Simulation summary

HSE06 gives La2Co2O5 (space group Pbam) a computed band gap E_g of 0.00 eV.
WC gives PrMo2Si2C (space group P4/mmm) (-2.25% biaxial strain in the (001) plane, other dimensions held) (remark: 4f levels left out) a computed band gap E_g of 0.00 eV.
DD-RSH-CAM gives Cd3MgS2Te2 (space group Pmm2) (-1.6% biaxial strain in the (100) plane) a computed band gap E_g of 1.82 eV.
evGW0@r2SCAN predicts that Na2ZnSnCl6 (space group R3) (on the lattice of Na2CdSnCl6) has a computed band gap E_g of 4.86 eV.